Simulation summary

When TlReO4 (phase not stated) is measured, the density is 6.89 g/cm³. According to r2SCAN meta-GGA, TlReO4 (Pnma, #62) has a density of 6.91 g/cm³, an energy above competing phases of 16 meV/atom and a cohesive energy of 5.14 eV/atom.
At the DFT (PBE) level, Sc4RuCu (I422, #97) shows a volume of 20.0 Å³ per atom.